Simulation summary

Calculations on Sn2Cu4Sr [I4/mcm] (+2.4% (001) biaxial strain, out-of-plane dimension fixed) with HSE06 (remark: doubtful) yield a strain energy of 10.73 meV per atom.
With PBEsol, we obtain for Fe3VZr2 [R-3m] (parallel spins) a net spin moment of 0.28 μB per atom.
With PBEsol, we obtain for Ag2SrSeTe [P3m1] (ε_biax = +3% in the (10-10) plane) a strain energy of 10.81 meV per atom and a mean in-plane normal stress in the tension-positive convention of 2.160 GPa.
Calculations on Al5N2Sb3 [Cm] with r2SCAN yield a formation energy of -0.44 eV per atom.
Calculations on CaSr2NP [Imma] with HSE06 (remark: doubtful: it includes the strain energy of another functional's geometry) yield a formation energy of -0.94 eV per atom.
With rev-vdW-DF2, we obtain for Y2CBrCl [Cm] (ordered R3m structure) a cell volume per atom of 22.5 Å3/atom.
With LDA, we obtain for NbTaN2 [Imm2] a CBM effective mass of 0.46 m0.
With BEEF-vdW, we obtain for Ta2HgO6 [P42/mnm] an elastic modulus C13 of 135.8 GPa, an elastic modulus C33 of 286.3 GPa, an elastic modulus C44 of 40.31 GPa, a Poisson's ratio from the Hill-averaged bulk and shear moduli of 0.342, a polycrystalline longitudinal elastic wave velocity v_l of 5.236 km/s and a shear sound speed (polycrystalline) of 2.565 km/s.